Compound  Case  Functional  Remark  Change in s-orbital occupation in the atomic sphere relative to the same atom in the defect-free structure
InGaZnO4 (amorphous)  Ga atom (with a share of the trapped electrons; neighbours O at 1.84, 1.88 and 1.98 Å; nearest metal In at 2.65 Å; 2.17 Å from the defect) at an O vacancy holding one H (charge -1; as H on metal; the missing O was bonded to 3 In and 1 Ga; nearest metals Ga at 2.0 Å, Ga at 2.2 Å, In at 2.3 Å, In at 2.3 Å and In at 2.9 Å)  DFT-r2SCAN  a learned potential made the glass; metals trap two of the electrons, and in HSE06 such forms are almost never as stable as charge +1; includes a lasting rearrangement of the glass  0.16